At the r²SCAN+U level, Ca4RhV3O12 (space group P-1) shows a mass density of 4.66 g/cm^3.
According to r2SCAN meta-GGA, ScRuGe (space group P-62m) has an enthalpy of formation of -0.8 eV atom⁻¹.